Computed values

| crystal | space group | system | method | remark | result |
|---|---|---|---|---|---|
| Ag₃In₃GaSb (silver indium gallium antimonide) | Pm | - | LAK | - | density of electronic states g(E) within roughly 0.2 eV on either side of the Fermi level 0.316 states/eV per atom |
| ordered Ba₀.₅Ca₀.₅O | R3̄m | - | AM05 | - | density of electronic states g(E) within roughly 0.2 eV on either side of the Fermi level 0.363 states/eV per atom; Fermi velocity averaged over the Fermi surface 1.668 10⁵ m/s |
| C₂Si₃ | C2/m | - | GGA-PBEsol | - | density of electronic states g(E) within roughly 0.2 eV on either side of the Fermi level 0.176 states/eV per atom |
| Zn2Si2C3 | R3m | - | GGA-PBEsol | - | density of electronic states g(E) within roughly 0.2 eV on either side of the Fermi level 0.167 states/eV per atom |
| CaLu2ZrCu4 | R-3m | -0.75% uniaxial strain along [0001] | GGA-PBEsol | - | density of electronic states g(E) within roughly 0.2 eV on either side of the Fermi level 0.770 states/eV per atom |
| intermetallic CoNiAl₂ | P4/mmm | -3.6% biaxial strain in the (110) plane | GGA-PBE | doubtful | density of electronic states g(E) within roughly 0.2 eV on either side of the Fermi level 0.519 states/eV per atom; E_strained − E_unstrained 6.727 meV/atom |
| NbCrCN | P3m1 | - | WC+SOC | - | density of electronic states g(E) within roughly 0.2 eV on either side of the Fermi level 0.239 states/eV per atom; Fermi velocity averaged over the Fermi surface 2.575 10⁵ m/s |
| niggliite (PtSn) | - | - | LDA | - | density of electronic states g(E) within roughly 0.2 eV on either side of the Fermi level 0.403 states/eV per atom; Fermi velocity averaged over the Fermi surface 9.007 10⁵ m/s |